{"formula": "Sc2FeCo3", "sg": "P63/mmc", "case": "(10-10) surface, 4.2 Å film", "xc": "DFT (PBEsol)", "electron work function [eV]": 3.35}
{"formula": "Zr₄AuAs", "sg": "P4/mcc", "case": "(101) slab, t_film = 6.3 Å", "xc": "HSE12s+SOC", "electron work function [eV]": 3.55}
{"formula": "RuIr₂Co", "sg": "P4/mmm", "case": "(110) slab, t_film = 5.7 Å", "xc": "optPBE-vdW", "electron work function [eV]": 5.36}
{"formula": "RhPdAs", "case": "slab model of the (10-10) surface, around 11 Å in thickness, indices relative to the ordered structure's axes, outermost Pd exchanged for Ni", "xc": "HISS", "electron work function [eV]": 4.87}
{"formula": "LiScIrSb", "sg": "F-43m", "case": "(110) slab, t_film = 11.3 Å", "xc": "DFT (PBEsol)", "electron work function [eV]": 2.80}
{"formula": "Nb₄Ni", "sg": "Fmmm", "case": "(010) slab, t_film = 4.3 Å", "xc": "DFT (PBEsol)", "electron work function [eV]": 4.36}
{"formula": "WCu₄Al₃", "sg": "P4/mmm", "case": "(110) slab, t_film = 5.8 Å", "xc": "DFT (PBEsol)", "electron work function [eV]": 4.52}
{"formula": "Sc₃Zn₄Si₂", "sg": "P-62m", "case": "(10-10) slab, t_film = 22.2 Å", "xc": "DFT (PBEsol)", "electron work function [eV]": 3.41}
{"formula": "Hf₃Si", "case": "slab model of the (111) surface, ~7 Å thick, outermost Hf replaced by Nb", "xc": "DFT (r2SCAN)", "electron work function [eV]": 4.53}
{"formula": "Pt3Sn4", "sg": "C2/m", "case": "(001) surface, 5.4 Å film", "xc": "mBEEF", "electron work function [eV]": 4.70}
{"formula": "Ag₄Al₅", "sg": "P-1", "case": "(100) slab, t_film = 16.1 Å", "xc": "DFT (r2SCAN)", "electron work function [eV]": 4.14}
{"formula": "AuCu2Zn", "sg": "Pmmm", "case": "(110) surface, 17.4 Å film", "xc": "DFT (PBEsol)", "electron work function [eV]": 4.99}